First-principles data

SnSeS, 2D sheet, both in-plane lattice constants changed by +0.75%; DFT (PBEsol); ionization potential: 6.35 eV
ordered ZrS0.25Se1.75, 2D sheet, both in-plane lattice constants changed by -1.5%; DFT (r2SCAN); ionization potential: 5.92 eV
GeSb2Se4, 2D sheet; DFT (LDA) (remark: doubtful); ionization potential: 4.89 eV
indium(II) selenide, 2D sheet, uniaxial strain of +1% parallel to the shortest primitive vector; rSCAN; ionization potential: 5.67 eV
ordered GeS0.5Se0.5, 2D sheet, both in-plane lattice constants changed by +2.4%; DFT (LDA); ionization potential: 4.86 eV
CrBr3, sheet, +0.5% biaxial strain in its plane; WC; ionization potential: 6.41 eV
SnPbSeTe, 2D sheet; HSE06@PBE (remark: doubtful); ionization potential: 4.34 eV
WMo3O12, sheet; DFT (LDA) (remark: doubtful); ionization potential: 8.32 eV
ordered W0.5Mo0.5S2, 2D sheet; DFT (r2SCAN); ionization potential: 6.04 eV
gallium monosulfide, 2D sheet; rSCAN; ionization potential: 6.58 eV
Bi5SbSeTe8, 2D sheet, ε = +1.5% along the shortest lattice translation, zero transverse strain; DFT (PBEsol); ionization potential: 5.32 eV
MgPbO2, sheet; DFT (LDA) (remark: doubtful); ionization potential: 5.32 eV
Sb3InSe2Te4, 2D sheet, uniaxially strained in-plane by +1.5%, normal to a shortest lattice vector; HSE06@PBE (remark: doubtful); ionization potential: 5.18 eV
ordered Mg0.5Cd0.5Cl2, 2D sheet, uniaxially strained in-plane by +1%, normal to a shortest lattice vector; PBE+D3(BJ); ionization potential: 7.96 eV
germanium(II) telluride, 2D sheet; hybrid DFT (HSE06); ionization potential: 4.13 eV
AgBiCl4, 2D sheet; PW91; ionization potential: 6.48 eV
P2Te2Se, sheet; hybrid DFT (HSE06); ionization potential: 4.69 eV
WSSe, 2D sheet; DFT (r2SCAN) (remark: doubtful); ionization potential: 5.97 eV
SnGePCl, 2D sheet, both in-plane lattice constants changed by +0.75%; HSE03; ionization potential: 5.75 eV
Bi3SbTe6, 2D sheet; HSE06@PBE; ionization potential: 5.50 eV
SnSiS2Se2, 2D sheet, in the unit cell of SnGeS2Se2; DFT (r2SCAN) (remark: doubtful); ionization potential: 6.52 eV
GST-124, 2D sheet; rev-vdW-DF2 (remark: doubtful); ionization potential: 4.78 eV
ordered Mo0.5W0.5Te2, 2D sheet; HSE06@PBE; ionization potential: 4.87 eV
diarsenic tritelluride, 2D sheet; DFT (PBEsol); ionization potential: 4.75 eV
plumbous oxide, 2D sheet; DFT (LDA); ionization potential: 4.99 eV
In6TeS5, 2D sheet, uniaxial strain of +0.75% parallel to the shortest primitive vector; HSE06@PBE (remark: doubtful); ionization potential: 6.76 eV
ordered In0.5Ga0.5Se, 2D sheet, both in-plane lattice constants changed by +1.5%; hybrid DFT (HSE06) (remark: doubtful); ionization potential: 6.34 eV
NiSnO2Cl2, sheet, +0.75% uniaxial strain along a shortest lattice vector; HSEsol (remark: doubtful); ionization potential: 5.87 eV
Sn3GeS8, sheet, +2% uniaxial strain along a shortest lattice vector; hybrid DFT (HSE06) (remark: doubtful: the step to a band edge, which was taken from another method's bands, may not hold here); ionization potential: 7.29 eV
SnZnS2, sheet; HSE06@PBE (remark: doubtful); ionization potential: 6.52 eV
BiSbTe3, 2D sheet, both in-plane lattice constants changed by +3%; PBE+D3(BJ); ionization potential: 5.28 eV
germanium(II) selenide, 2D sheet; DFT (LDA); ionization potential: 4.42 eV